Relaxed structures from a DFT study of a Si vacancy near the interface of Si3N4 on Si(111)

They can include metastable forms and reference structures, such as a clean host or a free molecule. Learned potentials proposed many of the starting structures, and made any amorphous part.

A periodic cell (H25N83Si171, charge -4), relaxed in r2SCAN:
279
Lattice="11.5491 0 0 0 13.3358 0 -0.9832 0.6514 26.3475" pbc="T T T"
Si 1.595 3.406 0.509
Si 7.397 6.529 0.453
Si 11.125 6.715 0.483
Si 3.591 6.945 0.576
Si 5.263 3.622 0.727
Si 1.775 10.206 0.683
Si 5.678 10.212 0.729
Si 3.496 0.211 0.799
Si 11.225 0.341 0.761
Si 9.325 3.39 1.016
Si 9.317 10.265 0.963
Si 7.485 0.202 1.174
Si 1.626 5.708 1.187
Si 11.315 9.018 1.301
Si 7.473 8.867 1.4
Si 5.426 5.788 1.535
Si 3.676 9.125 1.476
Si 1.579 12.423 1.517
Si 3.473 2.408 1.59
Si 7.248 2.493 1.627
Si 9.299 5.679 1.575
Si 5.467 12.416 1.56
Si 11.318 2.439 1.738
Si 9.442 12.453 1.823
Si 1.663 5.723 3.678
Si 11.318 9.054 3.742
Si 7.437 9.016 3.803
Si 3.626 9.109 3.846
Si 3.549 2.428 3.934
Si 9.35 5.746 3.925
Si 5.502 5.79 3.901
Si 1.625 12.44 3.893
Si 5.477 12.441 3.903
Si 7.374 2.457 3.965
Si 11.303 2.424 4.051
Si 9.415 12.43 4.104
Si 1.691 7.936 4.542
Si 3.567 4.66 4.641
Si 9.396 7.986 4.613
Si 7.418 11.276 4.605
Si 5.478 1.315 4.721
Si 7.417 4.663 4.716
Si 11.318 4.668 4.667
Si 5.517 7.993 4.683
Si 11.329 11.247 4.697
Si 3.569 11.327 4.657
Si 1.673 1.297 4.771
Si 9.329 1.345 4.757
Si 1.695 7.954 6.938
Si 3.594 4.641 7.031
Si -0.239 4.657 7.042
Si 5.504 8.002 7.038
Si 9.373 7.985 6.978
Si -0.233 11.319 7.039
Si 7.413 11.323 6.983
Si 3.59 11.376 7.022
Si 1.686 1.335 7.124
Si 5.51 1.337 7.074
Si 9.343 1.334 7.107
Si 7.439 4.662 7.067
Si 1.698 10.193 7.723
Si 9.35 10.215 7.717
Si 3.599 6.846 7.817
Si -0.239 6.881 7.761
Si 7.435 6.891 7.791
Si 5.496 10.236 7.807
Si -0.255 0.226 7.855
Si 7.41 0.199 7.872
Si 3.616 0.251 7.924
Si 5.531 3.55 7.88
Si 1.673 3.563 7.903
Si 9.368 3.552 7.876
Si 1.702 10.242 10.047
Si 9.346 10.232 10.045
Si -0.226 6.877 10.106
Si 7.412 6.885 10.139
Si -0.237 0.273 10.229
Si 3.614 6.805 10.189
Si 5.485 10.252 10.17
Si 3.637 0.369 10.304
Si 9.365 3.527 10.258
Si 1.701 3.6 10.296
Si 5.557 3.555 10.269
Si 7.406 13.539 10.269
Si -0.249 9.137 10.714
Si 3.561 9.056 10.829
Si 9.356 5.8 10.871
Si 7.436 9.116 10.851
Si 9.381 12.419 10.887
Si 1.73 12.468 10.882
Si -0.243 2.501 11.134
Si 1.652 5.829 11.081
Si 5.566 5.758 11.109
Si 5.458 12.438 11.114
Si 7.456 2.402 11.175
Si 3.64 2.619 11.245
Si -0.274 9.141 13.001
Si 3.445 9.041 13.14
Si 9.335 5.85 13.193
Si 7.318 9.058 13.174
Si 9.373 12.35 13.212
Si 1.713 12.581 13.208
Si 5.438 5.457 13.518
Si 1.88 5.721 13.454
Si 5.368 12.418 13.538
Si -0.256 2.608 13.563
Si 7.518 2.313 13.66
Si 3.784 3.199 13.804
Si 9.347 8.104 13.858
Si -0.157 11.323 13.863
Si 1.819 1.556 14.021
Si 5.347 7.934 13.976
Si 1.493 8.003 14.023
Si 7.396 11.266 14.004
Si -0.236 5.109 14.132
Si 3.385 11.146 14.141
Si 9.58 1.08 14.279
Si 7.61 4.671 14.297
Si 5.282 1.338 14.356
H 7.584 11.07 15.479
N 3.545 3.568 15.551
N 9.672 8.258 15.589
N 5.349 8.627 15.589
N 0.165 11.227 15.618
N 1.925 1.31 15.755
H 7.133 2.054 15.788
N -0.559 5.889 15.805
N 1.032 8.423 15.783
N 3.006 10.457 15.803
N 9.876 13.583 15.862
N 8.073 4.806 16.023
H 9.4 9.166 15.956
N 4.79 1.085 16.131
H 6.106 8.279 16.175
H 1.512 0.544 16.274
Si -0.432 7.618 16.282
Si 1.334 10.091 16.293
Si 3.32 2.04 16.357
H -0.338 3.133 16.586
Si 9.708 5.006 16.592
Si 4.304 9.552 16.583
Si -0.572 12.388 16.651
N 7.182 2.194 16.801
N 10.262 3.384 16.833
Si 3.992 4.258 17.103
Si 7.092 3.901 17.213
Si 8.788 13.352 17.189
N 7.081 12.98 17.295
Si 5.967 1.101 17.382
N 5.584 4.515 17.427
H 3.241 7.617 17.46
H 8.176 7.829 17.531
H 1.993 5.438 17.554
H 3.519 12.397 17.563
N 5.238 10.539 17.652
N 9.684 11.89 17.66
N 3.66 8.493 17.764
N 0.651 13.014 17.754
N 3.217 2.795 17.885
N 2.939 5.438 17.924
N 10.834 8.142 18.044
N 1.004 10.374 18.015
Si 6.628 11.475 18.027
N 9.576 5.781 18.143
H 0.398 0.573 18.159
Si 9.634 2.712 18.261
N 9.402 1.033 18.433
Si 9.279 7.406 18.382
N 7.866 10.337 18.531
N 3.229 12.128 18.5
N 8.151 3.592 18.626
Si 1.562 11.904 18.708
H 10.186 5.385 18.85
N 5.145 1.408 19.033
Si 0.09 9.318 19.027
H 0.139 3.527 19.136
Si 4.463 11.119 19.146
Si 9.258 11.202 19.129
Si 4.441 8.349 19.263
Si 3.764 2.523 19.436
N -0.611 2.908 19.416
N 6.135 8.095 19.359
H 7.343 1.06 19.547
N 5.887 12.034 19.475
Si 3.078 5.526 19.642
Si 7.356 9.231 19.675
Si 8.703 0.657 19.935
H 1.623 1.765 19.923
N 8.481 7.753 19.989
N 10.356 10.147 20.006
N 3.699 7.075 20.075
N 4.06 4.135 20.235
Si 7.778 4.161 20.157
N 4.133 9.778 20.241
Si 5.585 13.551 20.174
N 6.588 5.396 20.264
N 8.603 12.316 20.306
N 1.184 8.967 20.351
N 1.523 11.936 20.445
N 2.442 1.94 20.502
N 1.519 6.066 20.484
Si 6.832 6.991 20.459
Si 2.21 7.64 20.793
H 9.09 7.853 20.808
N 9.26 4.511 20.944
Si 10.366 3.158 20.99
N 9.175 1.805 21.154
N 6.764 3.221 21.228
Si 5.49 4.394 21.206
N 7.208 9.919 21.21
N 4.379 12.937 21.279
Si 1.369 10.457 21.368
N 6.584 0.626 21.569
Si 2.777 12.482 21.629
Si 7.743 11.539 21.707
N 0.318 3.897 21.778
Si 10.22 10.096 21.782
Si 0.661 5.555 21.874
Si 7.612 1.947 21.972
Si 3.782 9.612 22.013
N 6.533 7.337 22.129
Si 2.078 1.927 22.214
N 2.761 8.208 22.339
N 2.754 10.895 22.333
Si 9.418 5.028 22.536
N -0.84 6.195 22.515
Si 6.613 8.957 22.542
N 0.156 10.433 22.516
N 9.123 11.161 22.596
Si 5.498 13.126 22.582
N 9.614 8.692 22.744
N 2.429 13.643 22.786
N 5.175 4.979 22.853
H 2.62 5.483 23.048
N 6.532 11.871 23.009
N 5.087 9.529 23.052
N 0.606 1.911 23.199
N 3.338 2.674 23.241
N 1.698 5.873 23.245
N 8.055 5.508 23.341
N 9.947 3.61 23.416
Si 6.452 6.102 23.392
Si 0.095 3.515 23.491
Si 10.49 7.471 23.645
N 7.817 1.892 23.669
Si 1.988 7.532 23.755
Si 8.911 9.913 23.789
Si 3.3 1.062 24.045
Si 4.386 3.847 24.001
N 4.969 13.905 24.013
N 0.443 8.205 24.1
N 7.293 9.518 24.074
Si 5.941 10.634 24.074
Si 0.204 9.944 24.183
Si 6.362 1.527 24.57
Si 9.12 2.672 24.608
Si 0.588 1.713 24.918
N 5.61 2.991 24.855
N 10.179 10.149 24.892
Si 8.346 5.721 25.041
H 3.923 7.895 24.979
H 2.046 11.164 25.002
N 6.706 6.465 25.142
N 9.684 6.898 25.123
N 0.632 3.495 25.163
H 6.282 3.663 25.222
N 2.951 7.665 25.165
H 4.971 12.245 25.228
H 3.285 5.51 25.323
N 1.128 10.84 25.278
N 2.168 1.002 25.396
N 10.35 1.473 25.361
N 3.859 4.679 25.39
H 10.13 11.043 25.364
N 5.042 11.236 25.369
N 8.526 4.035 25.606
H 7.679 13.342 25.635
N 7.055 0.765 25.877
H 8.148 11.287 25.86

A periodic cell (H25N83Si171, charge -3, net moment 1 μB), relaxed in r2SCAN:
279
Lattice="11.5491 0 0 0 13.3358 0 -0.9832 0.6514 26.3475" pbc="T T T"
Si 7.413 6.52 0.45
Si 1.605 3.404 0.501
Si 11.132 6.702 0.472
Si 3.602 6.942 0.566
Si 5.269 3.616 0.716
Si 1.78 10.199 0.672
Si 5.682 10.215 0.722
Si 3.497 0.206 0.793
Si 11.229 0.334 0.754
Si 9.319 10.26 0.948
Si 9.335 3.395 1.013
Si 7.492 0.202 1.165
Si 1.635 5.707 1.186
Si 11.315 9.014 1.29
Si 7.474 8.868 1.397
Si 5.433 5.782 1.529
Si 3.681 9.121 1.471
Si 1.58 12.415 1.514
Si 3.479 2.404 1.588
Si 7.254 2.494 1.625
Si 9.311 5.68 1.588
Si 5.471 12.418 1.556
Si 11.325 2.435 1.735
Si 9.441 12.445 1.82
Si 1.667 5.726 3.678
Si 11.321 9.053 3.737
Si 7.44 9.017 3.801
Si 3.629 9.107 3.843
Si 3.552 2.427 3.933
Si 9.351 5.748 3.935
Si 5.506 5.787 3.898
Si 1.629 12.437 3.892
Si 5.481 12.444 3.901
Si 11.306 2.423 4.048
Si 7.378 2.457 3.964
Si 9.42 12.429 4.101
Si 1.692 7.941 4.547
Si 3.566 4.659 4.646
Si 9.395 7.988 4.62
Si 7.419 11.28 4.61
Si 5.479 1.318 4.727
Si 7.416 4.664 4.725
Si 11.32 4.668 4.674
Si 5.518 7.993 4.686
Si 11.33 11.248 4.702
Si 3.571 11.328 4.661
Si 1.673 1.297 4.775
Si 9.33 1.345 4.762
Si 1.694 7.958 6.943
Si 3.589 4.645 7.037
Si -0.241 4.659 7.048
Si 5.503 8.004 7.041
Si 9.372 7.988 6.984
Si -0.235 11.32 7.044
Si 7.41 11.326 6.987
Si 3.59 11.378 7.026
Si 1.684 1.336 7.128
Si 5.507 1.339 7.08
Si 9.34 1.335 7.112
Si 7.436 4.663 7.075
Si 1.695 10.197 7.732
Si 9.347 10.219 7.725
Si -0.243 6.884 7.768
Si 3.596 6.851 7.825
Si 7.431 6.895 7.798
Si 5.493 10.239 7.814
Si -0.259 0.229 7.863
Si 7.406 0.203 7.88
Si 3.612 0.252 7.931
Si 1.669 3.565 7.912
Si 5.526 3.553 7.889
Si 9.363 3.553 7.884
Si -0.231 6.881 10.112
Si 7.405 6.889 10.145
Si 1.698 10.246 10.054
Si 9.34 10.236 10.052
Si -0.243 0.277 10.237
Si 3.608 6.81 10.197
Si 5.481 10.255 10.177
Si 3.63 0.371 10.312
Si 9.359 3.531 10.265
Si 1.695 3.603 10.304
Si 5.549 3.559 10.277
Si 7.4 13.543 10.278
Si -0.256 9.142 10.719
Si 3.556 9.061 10.836
Si 9.35 5.805 10.875
Si 7.43 9.12 10.858
Si 9.375 12.422 10.895
Si 1.723 12.472 10.889
Si -0.25 2.505 11.141
Si 1.647 5.832 11.087
Si 5.559 5.762 11.115
Si 5.452 12.442 11.122
Si 7.448 2.406 11.181
Si 3.634 2.621 11.254
Si -0.28 9.145 13.005
Si 3.44 9.046 13.147
Si 9.329 5.855 13.197
Si 7.311 9.061 13.181
Si 9.367 12.352 13.22
Si 1.708 12.586 13.214
Si 5.431 5.458 13.524
Si 1.875 5.725 13.457
Si 5.363 12.422 13.545
Si -0.262 2.613 13.569
Si 7.512 2.316 13.665
Si 3.78 3.201 13.809
Si 9.341 8.108 13.863
Si -0.162 11.327 13.867
Si 1.813 1.562 14.024
Si 5.34 7.936 13.981
Si 1.488 8.007 14.026
Si 7.389 11.269 14.01
Si -0.241 5.113 14.133
Si 3.381 11.15 14.147
Si 9.575 1.083 14.283
Si 7.605 4.674 14.301
Si 5.278 1.341 14.36
H 7.577 11.072 15.484
N 3.54 3.57 15.552
N 9.668 8.262 15.59
N 5.346 8.627 15.592
N 0.163 11.23 15.619
N 1.922 1.311 15.755
H 7.131 2.051 15.787
N -0.563 5.892 15.802
N 1.028 8.425 15.782
N 3.003 10.459 15.805
N 9.872 13.583 15.861
N 8.069 4.809 16.023
H 9.394 9.168 15.962
N 4.788 1.088 16.131
H 6.1 8.277 16.179
H 1.509 0.545 16.273
Si -0.436 7.62 16.284
Si 1.331 10.093 16.295
Si 3.317 2.041 16.36
H -0.338 3.136 16.581
Si 9.705 5.007 16.59
Si 4.301 9.553 16.587
Si -0.573 12.39 16.653
N 7.181 2.192 16.799
N 10.258 3.382 16.821
Si 3.989 4.259 17.104
Si 7.089 3.899 17.211
Si 8.784 13.35 17.188
N 7.077 12.979 17.294
Si 5.966 1.1 17.382
N 5.582 4.514 17.424
H 3.237 7.618 17.461
H 8.173 7.822 17.531
H 1.993 5.441 17.554
H 3.52 12.398 17.567
N 5.236 10.539 17.654
N 9.682 11.889 17.658
N 3.655 8.494 17.766
N 0.65 13.015 17.756
N 3.215 2.796 17.886
N 2.939 5.439 17.923
N 10.833 8.141 18.044
N 1.001 10.375 18.016
Si 6.627 11.474 18.028
N 9.58 5.779 18.142
H 0.398 0.575 18.162
Si 9.633 2.709 18.251
N 9.401 1.031 18.429
Si 9.278 7.403 18.382
N 7.865 10.336 18.531
N 3.229 12.129 18.503
N 8.151 3.59 18.621
Si 1.562 11.905 18.709
H 10.208 5.391 18.837
N 5.146 1.407 19.033
Si 0.09 9.317 19.026
H 0.146 3.521 19.117
Si 4.462 11.119 19.149
Si 9.258 11.2 19.128
Si 4.441 8.349 19.263
Si 3.765 2.521 19.435
N -0.606 2.905 19.4
N 6.135 8.096 19.358
N 5.887 12.033 19.478
H 7.346 1.06 19.551
Si 3.08 5.526 19.64
Si 7.356 9.231 19.674
Si 8.707 0.655 19.932
H 1.627 1.757 19.922
N 8.48 7.752 19.988
N 10.356 10.145 20.006
N 3.701 7.074 20.076
N 4.06 4.133 20.235
Si 7.781 4.161 20.15
N 4.132 9.777 20.244
Si 5.586 13.551 20.174
N 6.59 5.395 20.262
N 1.185 8.965 20.35
N 8.605 12.314 20.307
N 1.523 11.935 20.447
N 2.444 1.937 20.501
N 1.52 6.065 20.479
Si 6.831 6.99 20.455
Si 2.211 7.639 20.789
H 9.09 7.85 20.807
N 9.265 4.506 20.935
Si 10.372 3.155 20.972
N 9.182 1.804 21.151
N 6.768 3.221 21.224
Si 5.492 4.392 21.2
N 7.21 9.917 21.211
N 4.38 12.937 21.282
Si 1.37 10.454 21.366
N 6.585 0.628 21.571
Si 2.779 12.479 21.629
Si 7.747 11.537 21.706
N 0.317 3.893 21.771
Si 10.22 10.092 21.779
Si 0.662 5.552 21.865
Si 7.617 1.948 21.966
Si 3.782 9.61 22.013
N 6.532 7.335 22.128
Si 2.081 1.923 22.211
N 2.759 8.205 22.339
N 2.754 10.892 22.335
Si 9.424 5.023 22.524
N -0.838 6.194 22.506
Si 6.613 8.956 22.54
N 0.157 10.425 22.515
N 9.125 11.157 22.597
Si 5.502 13.124 22.581
N 9.614 8.687 22.747
N 2.43 13.64 22.787
N 5.178 4.975 22.851
H 2.617 5.475 23.045
N 6.537 11.87 23.01
N 5.087 9.527 23.055
N 0.61 1.912 23.197
N 3.342 2.67 23.241
N 1.695 5.865 23.243
N 8.055 5.501 23.326
N 9.954 3.619 23.424
Si 6.454 6.098 23.382
Si 0.101 3.518 23.485
Si 10.491 7.465 23.639
N 7.821 1.899 23.665
Si 1.987 7.525 23.75
Si 8.912 9.909 23.787
Si 3.305 1.059 24.041
Si 4.389 3.844 23.996
N 4.975 13.901 24.018
N 0.442 8.196 24.107
N 7.295 9.515 24.076
Si 5.945 10.633 24.071
Si 0.205 9.936 24.178
Si 6.367 1.53 24.564
Si 9.125 2.674 24.601
Si 0.594 1.715 24.912
N 5.611 2.989 24.859
N 10.181 10.146 24.895
Si 8.35 5.709 25.016
H 3.922 7.907 24.964
H 2.045 11.163 24.988
N 6.718 6.454 25.142
N 9.685 6.882 25.12
N 0.64 3.495 25.162
H 6.285 3.665 25.216
N 2.956 7.659 25.159
H 4.966 12.245 25.217
H 3.299 5.517 25.317
N 1.132 10.831 25.273
H 10.136 11.053 25.341
N 2.171 0.999 25.395
N 10.354 1.475 25.362
N 3.863 4.678 25.386
N 5.05 11.238 25.369
N 8.528 4.037 25.605
H 7.687 13.347 25.625
H 8.152 11.29 25.85
N 7.073 0.776 25.873

A periodic cell (H25N83Si171, charge +1, net moment 1 μB), relaxed in r2SCAN:
279
Lattice="11.5491 0 0 0 13.3358 0 -0.9832 0.6514 26.3475" pbc="T T T"
Si 1.602 3.393 0.501
Si 7.415 6.508 0.461
Si 11.128 6.687 0.488
Si 3.605 6.935 0.58
Si 11.217 0.316 0.732
Si 5.263 3.604 0.701
Si 1.783 10.188 0.674
Si 5.683 10.218 0.718
Si 3.486 0.193 0.766
Si 9.311 10.24 0.931
Si 9.334 3.389 1.003
Si 7.48 0.194 1.149
Si 1.631 5.691 1.194
Si 11.307 9.004 1.27
Si 7.463 8.857 1.393
Si 5.426 5.761 1.538
Si 3.68 9.111 1.476
Si 1.567 12.404 1.498
Si 3.474 2.387 1.577
Si 7.244 2.486 1.612
Si 9.301 5.662 1.617
Si 5.455 12.415 1.558
Si 11.311 2.414 1.727
Si 9.42 12.426 1.804
Si 1.642 5.684 3.685
Si 11.297 9.012 3.727
Si 7.421 8.984 3.799
Si 3.612 9.07 3.842
Si 3.529 2.389 3.926
Si 5.475 5.745 3.907
Si 1.607 12.402 3.875
Si 5.458 12.42 3.904
Si 7.349 2.424 3.958
Si 11.276 2.381 4.039
Si 9.305 5.699 3.971
Si 9.396 12.394 4.085
Si 1.667 7.902 4.535
Si 9.365 7.946 4.628
Si 7.392 11.252 4.612
Si 5.45 1.295 4.741
Si 3.534 4.612 4.664
Si 11.284 4.624 4.683
Si 5.496 7.956 4.688
Si 11.302 11.211 4.687
Si 3.546 11.294 4.65
Si 1.642 1.26 4.763
Si 9.294 1.307 4.757
Si 7.353 4.613 4.775
Si 1.661 7.896 6.923
Si 9.335 7.933 6.99
Si 5.479 7.957 7.041
Si 3.557 11.311 7.009
Si 7.377 11.283 6.989
Si 11.278 11.266 7.026
Si 1.639 1.273 7.112
Si 5.464 1.294 7.103
Si 9.289 1.283 7.106
Si 3.543 4.581 7.065
Si 7.335 4.586 7.144
Si 11.248 4.595 7.059
Si 1.657 10.129 7.694
Si 9.314 10.169 7.717
Si -0.276 6.824 7.756
Si 3.569 6.802 7.808
Si 7.391 6.833 7.81
Si 5.462 10.19 7.811
Si 11.24 13.511 7.842
Si 1.616 3.495 7.905
Si 9.289 3.495 7.884
Si 3.566 13.518 7.896
Si 7.362 13.492 7.894
Si 5.413 3.465 8.034
Si 1.65 10.132 10.004
Si 9.309 10.174 10.039
Si -0.287 6.813 10.099
Si 3.59 6.775 10.176
Si 7.371 6.82 10.155
Si 5.455 10.199 10.172
Si -0.307 13.545 10.21
Si 1.581 3.486 10.296
Si 9.222 3.473 10.251
Si 3.562 13.542 10.263
Si 7.357 13.493 10.293
Si 5.367 3.406 10.516
Si -0.294 9.066 10.709
Si 3.527 9.016 10.833
Si 7.403 9.063 10.846
Si 1.645 12.34 10.804
Si 9.312 5.731 10.879
Si 9.328 12.361 10.891
Si 1.63 5.75 10.976
Si -0.393 2.457 11.094
Si 5.503 5.701 11.12
Si 5.426 12.375 11.129
Si 7.376 2.332 11.272
Si 3.318 2.311 11.423
Si -0.269 9.083 12.992
Si 3.477 9.061 13.144
Si 1.682 12.434 13.108
Si 9.357 5.819 13.197
Si 7.418 9.093 13.159
Si 9.383 12.34 13.211
Si 1.738 5.818 13.347
Si -0.245 2.604 13.501
Si 5.656 5.76 13.542
Si 1.83 1.457 13.584
Si 5.396 12.326 13.55
Si 7.532 2.305 13.761
Si 9.384 8.062 13.892
Si -0.179 11.264 13.884
Si 5.443 8.139 14.009
Si 7.455 11.258 14.044
Si 3.668 4.67 14.108
Si 1.55 8.082 14.087
Si -0.251 5.053 14.22
Si 3.397 11.144 14.168
Si 9.645 1.047 14.316
Si 5.532 1.156 14.445
Si 7.668 4.668 14.38
N 2.232 1.391 15.292
H 7.625 11.048 15.514
H 2.206 0.421 15.602
N 3.555 3.854 15.58
N 9.707 8.242 15.605
N 5.424 8.755 15.619
N 0.18 11.209 15.608
N -0.522 5.883 15.835
N 1.069 8.436 15.804
N 3.026 10.486 15.815
N 9.944 13.581 15.879
H 9.39 9.128 15.988
N 4.83 1.171 16.095
N 8.099 4.889 16.072
Si 3.425 2.212 16.193
H 6.223 8.477 16.184
Si -0.399 7.633 16.329
Si 1.361 10.118 16.327
H 8.031 2.075 16.484
H -0.353 3.141 16.588
Si 4.339 9.619 16.634
N 7.075 2.348 16.677
Si 9.734 5.037 16.666
Si -0.47 12.41 16.665
N 10.245 3.388 16.834
Si 3.993 4.371 17.232
Si 8.879 13.301 17.222
Si 7.09 3.995 17.252
N 7.14 13.04 17.259
Si 6.023 1.174 17.369
N 5.589 4.606 17.477
H 3.24 7.681 17.486
H 8.232 7.844 17.549
H 1.952 5.438 17.641
H 3.59 12.457 17.611
N 5.273 10.602 17.676
N 9.795 11.899 17.699
N 0.809 13.054 17.651
H 0.797 0.713 17.836
N 3.239 2.823 17.787
N 3.688 8.543 17.783
N 2.902 5.498 17.993
N 1.017 10.429 18.023
Si 6.669 11.534 18.035
N -0.672 8.173 18.054
N 9.641 5.814 18.196
Si 9.673 2.746 18.309
N 9.387 1.073 18.418
Si 9.32 7.438 18.43
N 7.905 10.382 18.529
N 3.286 12.173 18.537
N 8.178 3.635 18.624
Si 1.621 11.951 18.709
H 10.171 5.385 18.946
N 5.154 1.454 18.991
Si 0.125 9.354 19.05
H 0.208 3.501 19.176
Si 4.518 11.174 19.2
Si 9.303 11.219 19.162
Si 4.467 8.389 19.293
Si 3.752 2.546 19.387
N -0.586 2.934 19.442
N 6.161 8.131 19.356
H 7.347 1.071 19.536
N 5.947 12.101 19.475
Si 3.072 5.575 19.711
Si 7.378 9.272 19.676
Si 8.711 0.683 19.942
H 1.721 1.499 19.931
N 8.505 7.789 20.008
N 10.383 10.153 20.026
N 3.721 7.119 20.108
N 4.06 4.154 20.215
Si 7.798 4.197 20.167
Si 5.607 13.613 20.162
N 6.603 5.429 20.26
N 4.174 9.822 20.266
N 8.641 12.345 20.316
N 1.226 9.012 20.353
N 1.534 11.975 20.44
N 2.447 1.987 20.452
N 1.535 6.114 20.525
Si 6.845 7.026 20.465
Si 2.231 7.688 20.827
H 9.099 7.892 20.84
N 9.287 4.543 20.937
Si 10.388 3.18 21.02
N 9.178 1.84 21.146
N 6.777 3.255 21.217
Si 5.499 4.419 21.193
N 7.228 9.952 21.213
N 4.399 12.949 21.248
Si 1.387 10.499 21.377
N 6.582 0.676 21.564
Si 2.796 12.515 21.616
Si 7.773 11.562 21.72
N 0.356 3.924 21.791
Si 10.242 10.104 21.803
Si 0.68 5.586 21.907
Si 7.617 1.983 21.97
Si 3.798 9.654 22.038
N 6.54 7.369 22.135
Si 2.074 1.981 22.183
N 2.77 10.942 22.338
N 2.767 8.255 22.372
Si 9.43 5.056 22.529
N -0.826 6.214 22.536
Si 6.627 8.99 22.549
N 0.181 10.44 22.529
N 9.15 11.178 22.608
Si 5.509 13.148 22.565
N 2.433 13.695 22.739
N 5.177 5.003 22.842
N 9.629 8.705 22.771
N 6.559 11.91 23.011
H 2.635 5.511 23.078
N 5.106 9.567 23.069
N 0.602 1.928 23.183
N 3.33 2.712 23.224
N 8.054 5.52 23.322
N 1.713 5.899 23.278
N 9.957 3.626 23.399
Si 6.452 6.123 23.38
Si 0.108 3.534 23.494
N 7.817 1.92 23.665
Si 10.5 7.483 23.669
Si 1.999 7.557 23.779
Si 8.928 9.935 23.804
Si 3.299 1.091 24.01
Si 4.385 3.871 23.985
N 4.965 13.926 23.995
N 0.447 8.215 24.142
N 7.31 9.547 24.086
Si 5.967 10.672 24.078
Si 0.221 9.955 24.192
Si 6.356 1.548 24.554
Si 9.127 2.683 24.587
Si 0.588 1.71 24.892
N 5.604 3.011 24.852
N 10.198 10.183 24.915
Si 8.348 5.714 25.006
H 3.934 7.939 24.994
H 2.068 11.178 25.006
N 9.681 6.883 25.142
N 0.634 3.493 25.167
H 6.284 3.686 25.198
N 6.72 6.457 25.152
N 2.971 7.677 25.186
H 4.951 12.27 25.223
H 3.29 5.529 25.324
N 1.156 10.84 25.287
H 10.159 11.114 25.316
N 2.168 0.999 25.371
N 10.35 1.475 25.351
N 3.857 4.692 25.384
N 5.068 11.268 25.381
N 8.539 4.047 25.599
H 7.657 13.343 25.6
H 8.141 11.28 25.84
N 7.058 0.781 25.861
